First-principles data

Within r²SCAN, VMo3C4 (R3m) is found to have a net magnetic moment μ of 0.07 μB per atom.